First-principles data

compound	symmetry	method	formation energy [eV atom⁻¹]	experiment
monoclinic Ga₂OF₄	P2₁/c, monoclinic	DFT (r2SCAN)	-2.7	-
Sc2TcAu	P4/mmm	DFT (r2SCAN)	-0.6	-
tetragonal Ta₃Li₃OS₂F₁₂	P4/n, tetragonal	r2SCANh	-3.1	-
Hf3SiO8	I-42m	DFT (r2SCAN)	-3.6	-
rhombohedral MoZnPb₂O₆	R3, rhombohedral	r2SCAN+U	-1.7	-
trigonal Au₃NiO₆	P3₁21, trigonal	r2SCAN+U	-0.4	-
monoclinic TaAlBa₄O₈	P2₁/c, monoclinic	DFT (r2SCAN)	-3.2	-
stillwellite-type BaBAsO₅	-	DFT (r2SCAN)	-2.4	-
A15 ReMo₃	-	DFT (r2SCAN)	0.0	-
rhombohedral Hf₃Mg₂N₅	R-3m, rhombohedral	DFT (r2SCAN)	-1.7	-
monoclinic As₂O₂S	P2₁/c, monoclinic	r2SCAN+rVV10	-0.8	-
orthorhombic Sc₂LuNdO₆	Ibca, orthorhombic	DFT (r2SCAN)	-3.7	-
CdP2	Pna21	r2SCANh	-0.2	-
cubic ZrSc₃C₃N	Pm-3m, cubic	DFT (r2SCAN)	-0.9	-
monoclinic yttrium oxytungstate	-	DFT (r2SCAN)	-3.3	formation enthalpy -2929 kJ/mol
rhombohedral Ag₂Pt₂Li	R-3m, rhombohedral	rev-vdW-DF2	-0.2	-